Calculated properties

Task: estimate the r2SCAN+rVV10 result for Na₂PdF₄ (space group P2₁/c, no. 14).
Answer: E_f -2.35 eV per atom

Task: estimate the DFT-HSE06 result for Lu₂PtH₂Se (space group R3m, no. 160).
Answer: theoretical bandgap 0.00 eV